First-principles data

Task: estimate the PBEsol result for a Sc_{Zr} center in cubic ZrN (remark: not checked against measurements).
Answer: relaxation volume -1.4 Å³, slope of the formation energy with tensile biaxial strain in the (001) plane 37 meV/% and slope of the formation energy with tensile strain under uniaxial stress along [100] 15 meV/%

Q: What does PBEsol give for a Zn_{i} center in monoclinic Ga2O3 (in the lowest form on its migration path) (remark: a rival form or path lies close; not checked against measurements)?
A: The relaxation volume (charge +2, Fermi level at the valence band top) is 15.1 Å³ and the relaxation volume (charge +2, Fermi level at the conduction band bottom) is 29.7 Å³.

Task: estimate the r2SCAN result for the (H_{i} + H_{i}) complex in Ge (in its lowest form at each charge).
Answer: relaxation volume (charge 0) 6.6 Å³, slope of the formation energy with tensile biaxial strain in the (001) plane (charge 0, minimum over orientations) -41 meV/%, slope of the formation energy with tensile biaxial strain in the (001) plane (charge 0, maximum over orientations) -37 meV/%, slope of the formation energy with tensile strain under uniaxial stress along [110] (charge 0, minimum over orientations) -20 meV/% and slope of the formation energy with tensile strain under uniaxial stress along [110] (charge 0, maximum over orientations) -18 meV/%

Q: What does r2SCAN give for a Ti_{Mo} center in Mo (remark: the same calculation in PBEsol missed its lab check)?
A: The relaxation volume is -0.2 Å³, the slope of the formation energy with tensile biaxial strain in the (110) plane is 4 meV/% and the slope of the formation energy with tensile strain under uniaxial stress along [100] is 2 meV/%.

Task: estimate the DD-r²SCAN result for the (P_{Si} + V_{N}) complex in beta-Si3N4 (space group P63/m, no. 176) (in its lowest form at each charge) (remark: not checked against measurements).
Answer: relaxation volume (charge -3, Fermi level at the valence band top) 9.0 Å³ and relaxation volume (charge -3, Fermi level at the conduction band bottom) 2.2 Å³

Q: What does PBEsol give for a Fe_{i} center in diamond (C) (in the lowest form on its migration path) (remark: a rival form or path lies close; the same calculation in r2SCAN missed its lab check)?
A: The relaxation volume (charge 0) is 15.1 Å³.

Task: estimate the r2SCAN result for Ag on Ir's site next to a vacancy of Ir in fcc Ir (space group Fm-3m) (in the lowest form on its migration path) (remark: the same calculation in PBEsol missed its lab check).
Answer: relaxation volume -2.8 Å³

Q: What does HSE06 give for the (Al_{Si} + C_{i}) complex in Si (in its lowest form at each charge)?
A: The relaxation volume (charge -1, Fermi level at the valence band top) is 11.8 Å³, the relaxation volume (charge -1, Fermi level at the conduction band bottom) is 14.7 Å³, the slope of the formation energy with tensile biaxial strain in the (001) plane (charge -1, Fermi level at the valence band top, minimum over orientations) is -178 meV/%, the slope of the formation energy with tensile biaxial strain in the (001) plane (charge -1, Fermi level at the valence band top, maximum over orientations) is 83 meV/%, the slope of the formation energy with tensile strain under uniaxial stress along [110] (charge -1, Fermi level at the valence band top, minimum over orientations) is -124 meV/% and the slope of the formation energy with tensile strain under uniaxial stress along [110] (charge -1, Fermi level at the valence band top, maximum over orientations) is 96 meV/%.

Task: estimate the DD-r²SCAN result for an Ag_{i} center in monoclinic HfO2 (space group P21/c, no. 14) (in its lowest form at each charge) (remark: not checked against measurements).
Answer: relaxation volume (charge +3, Fermi level at the valence band top) 11.3 Å³, relaxation volume (charge +3, Fermi level at the conduction band bottom) 15.1 Å³, slope of the formation energy with tensile biaxial strain in the (001) plane (charge +3, Fermi level at the valence band top) -213 meV/% and slope of the formation energy with tensile strain under uniaxial stress along [100] (charge +3, Fermi level at the valence band top) -35 meV/%

Q: What does PBEsol give for a C_{i} center in Nb (in the lowest form on its migration path) (remark: this method missed its lab check)?
A: The relaxation volume is 9.0 Å³.

Task: estimate the r2SCAN result for interstitial H next to interstitial O in α-Al2O3 (space group R-3c) (in its lowest form at each charge) (remark: not checked against measurements).
Answer: relaxation volume (charge -1, Fermi level at the valence band top) 12.9 Å³, relaxation volume (charge -1, Fermi level at the conduction band bottom) 4.9 Å³, slope of the formation energy with tensile biaxial strain in the (001) plane (charge -1, Fermi level at the valence band top) -351 meV/%, slope of the formation energy with tensile strain under uniaxial stress along [100] (charge -1, Fermi level at the valence band top, minimum over orientations) -217 meV/% and slope of the formation energy with tensile strain under uniaxial stress along [100] (charge -1, Fermi level at the valence band top, maximum over orientations) -77 meV/%

Q: What does r2SCAN give for the (Li_{Al} + V_{N}) complex in AlN (in its lowest form at each charge) (remark: not checked against measurements)?
A: The relaxation volume (charge +1, Fermi level at the valence band top) is 8.2 Å³, the relaxation volume (charge +1, Fermi level at the conduction band bottom) is 15.0 Å³, the slope of the formation energy with tensile biaxial strain in the (001) plane (charge +1, Fermi level at the valence band top) is -113 meV/%, the slope of the formation energy with tensile strain under uniaxial stress along [100] (charge +1, Fermi level at the valence band top, minimum over orientations) is -52 meV/% and the slope of the formation energy with tensile strain under uniaxial stress along [100] (charge +1, Fermi level at the valence band top, maximum over orientations) is -34 meV/%.

Task: estimate the r2SCAN result for a B_{i} center in RuAl (space group Pm-3m, no. 221) (most stable site, B next to 2 Al and 4 Ru) (remark: rough, from a coarse k-mesh).
Answer: relaxation volume 10.1 Å³

Task: estimate the r2SCAN result for a Se_{C} center in 4H-SiC (in its lowest form at each charge) (remark: not checked against measurements).
Answer: relaxation volume (charge +1, Fermi level at the valence band top) 14.2 Å³, relaxation volume (charge +1, Fermi level at the conduction band bottom) 14.5 Å³, slope of the formation energy with tensile biaxial strain in the (001) plane (charge +1, Fermi level at the valence band top) -410 meV/%, slope of the formation energy with tensile strain under uniaxial stress along [100] (charge +1, Fermi level at the valence band top, minimum over orientations) -168 meV/% and slope of the formation energy with tensile strain under uniaxial stress along [100] (charge +1, Fermi level at the valence band top, maximum over orientations) -156 meV/%

Task: estimate the r2SCAN result for a vacancy of In in InGaZnO4 (space group P2/m) (with its cations ordered, in its lowest form at each charge) (remark: a doubtful state; not checked against measurements).
Answer: relaxation volume (charge 0) 4.7 Å³

Task: estimate the RPBE result for Al on Ru's site in hcp Ru (space group P63/mmc) (remark: the same calculation in PBEsol missed its lab check).
Answer: relaxation volume 0.7 Å³, slope of the formation energy with tensile biaxial strain in the (001) plane 10 meV/% and slope of the formation energy with tensile strain under uniaxial stress along [100] 4 meV/%